ZrNb2MoN4 (P3m1) by rSCAN -> theoretical band gap 0.00 eV